bare alpha-Al2O3 (0001), surface Al atom (bonded to 4 O; 1.9 Å below the adsorbate-free surface's top heavy atom) beside the adsorbed product of the step SiCl3* → SiCl2* + Cl* (earlier: Si2Cl6 dissociates at its bond to SiCl3; SiCl3 = trichlorosilyl), at a coverage of 0.73/nm² by PBEsol ΔSCF on r²SCAN+rVV10 geometries (remark: its lab check passed, but had no case like this; the product may have lower forms) => core-level Al 2p3/2 binding-energy shift (relative to the substrate's own line) 1.09 eV
clean AlN(10-10) surface, surface Al atom (bonded to 4 N; level with the adsorbate-free surface's top heavy atom) beside reacted F2 (split into 2 × F (on Al)), at a coverage of 1.08/nm² by HSE06 ΔSCF on r²SCAN+rVV10 geometries (remark: its lab check passed, but had no case like this; other products may be lower) => core-level Al 2p3/2 binding-energy shift (relative to the substrate's own line) 0.35 eV
H-terminated Si0.5Ge0.5(100)-(2×1) (one H per dimer atom), Al atom (in C6H18AlN3; bonded to 3 N, and to Ge of the surface) of reacted Al(NMe2)3 (inserted into a surface Ge-Si bond), at a coverage of 0.82/nm² by PBEsol ΔSCF on r²SCAN+rVV10 geometries (remark: not checked against measurements; one random arrangement of the alloy; other products may be lower) => core-level Al 2p3/2 binding-energy shift (relative to Al bonded to 3 N in gaseous Al(NMe2)3) -1.01 eV
Ru(0001), with a full layer of H in fcc hollows, Al atom (bonded to H and 2 C, and to 2 Ru of the surface) of intact adsorbed AlHMe2, coverage 0.99 per nm² by r²SCAN ΔSCF on r²SCAN+rVV10 geometries (remark: not checked against measurements; a bond of the surface opens) => core-level Al 2p3/2 binding-energy shift (relative to Al bonded to H and 2 C in gaseous AlHMe2, after adding the adsorbate-free surface's work function) -2.33 eV, initial-state part of the Al 2p3/2 shift (relative to Al bonded to H and 2 C in gaseous AlHMe2, after adding the adsorbate-free surface's work function) 0.60 eV, final-state (screening) part of the Al 2p3/2 shift (relative to Al bonded to H and 2 C in gaseous AlHMe2, after adding the adsorbate-free surface's work function) -2.93 eV
monoclinic HfO2(-111) fluorinated to 18.3 F atoms/nm², Al atom (bonded to O and 2 C, and to F of the surface) of intact adsorbed AlMe2(OiPr), at a coverage of 0.76/nm² by HSE06 ΔSCF on r²SCAN+rVV10 geometries (remark: not checked against measurements; the surface is metastable, as it has a lower form; a bond of the surface opens) => core-level Al 2p3/2 binding-energy shift (relative to Al bonded to O and 2 C in gaseous AlMe2(OiPr)) 0.89 eV
non-crystalline Si2N2O with 1.7 NH2, 3.4 OH and 3.4 NH terminations per nm², Al atom (bonded to 3 C, and to O of the surface) of intact adsorbed AlMe3, at a coverage of 0.85/nm² by PBEsol ΔSCF on r²SCAN+rVV10 geometries (remark: not checked against measurements; one small patch, and a learned potential made the glass; the surface is metastable, as it has a lower form) => core-level Al 2p3/2 binding-energy shift (relative to Al bonded to 3 C in gaseous AlMe3) -2.22 eV
TiN(111) with a complete NH monolayer at the would-be N positions, Al atom (bonded to O and 2 C, and to N of the surface) of intact adsorbed AlMe2(OiPr), at a coverage of 1.08/nm² by PBEsol ΔSCF on r²SCAN+rVV10 geometries (remark: not checked against measurements; an idealized termination; the hole is probably overscreened in this small cell) => core-level Al 2p3/2 binding-energy shift (relative to Al bonded to O and 2 C in gaseous AlMe2(OiPr), after adding the adsorbate-free surface's work function) -3.86 eV
hydroxylated monoclinic ZrO2(001), with 7.5 bridging OH per nm², Al atom (in CH3AlCl; bonded to C and Cl, and to 3 O of the surface) of the adsorbed product of the step O-H* + AlMe2Cl → O-AlMeCl* + CH4, coverage 0.93 per nm² by HSE06 ΔSCF on r²SCAN+rVV10 geometries (remark: not checked against measurements; the product may have lower forms) => core-level Al 2p3/2 binding-energy shift (relative to Al bonded to 2 C and Cl in gaseous AlMe2Cl) -2.00 eV